DFT results

Formula	Symmetry	System	Method	Result
orthorhombic Ta2Zn	No. 69	+2% strain applied along the [010] axis	LDA	calculated band gap 0.00 eV
hexagonal Ti4InPbN2	No. 187	-	PET-MAD-S 1.6 (machine-learned potential)	volume 14.9 Å³/atom